DFT results

Q: What does HSE06 ΔSCF on r2SCAN+rVV10 geometries give for a surface Hf atom (bonded to 3 O and 3 F, and to O of the adsorbate; 2.7 Å below the adsorbate-free surface's top heavy atom) beside intact adsorbed CO2 on amorphous HfO₂ surface with F at an areal density of 6.7 atoms/nm² (coverage = 0.84/nm2) (remark: its lab check passed, but had no case like this; one small patch, and a learned potential made the glass; the surface is metastable, as it has a lower form; its calibration, in a metal, may not carry over; a bond of the surface opens; less sure for a transition metal in a compound)?
A: The Hf 4f7/2 binding energy (referenced to the vacuum level of the adsorbate-free surface, calibrated to one measured line) is 22.78 eV.